## trigonal Sr<sub>2</sub>CoZnO<sub>2</sub>Se<sub>2</sub> in P3m1
BLYP results
remark: not the ground state; doubtful: it includes the strain energy of another functional's geometry
E<sub>form</sub>: -1.85 eV atom⁻¹

## tetragonal NiAu<sub>2</sub>Zn in P4/mmm
vdW-DF-C09 results
E<sub>form</sub>: -0.13 eV atom⁻¹